Calculated properties

compound, theory, remark, migration barrier of the Pd_Rh–V_Rh complex in the [001] direction [eV], migration barrier of the Pd_Rh–V_Rh complex in the [12̄0] direction [eV], energy barrier for Pd interstitial or interstitialcy migration along [001] [eV], energy barrier for Pd interstitial or interstitialcy migration along [12̄0] [eV]
Pd migration along the Σ5 (210)[001] symmetric tilt grain boundary in fcc Rh, r2SCAN meta-GGA, this method missed its lab check, 1.30, 1.41, 1.23, 1.61